Simulation summary

compound  space group  functional  enthalpy of formation [eV per atom]
Li3SbS4  Pmn21  DFT-r2SCAN  -0.99
lanthanum iron germanide (La<sub>2</sub>FeGe<sub>4</sub>)  Amm2, orthorhombic  DFT-r2SCAN  -0.63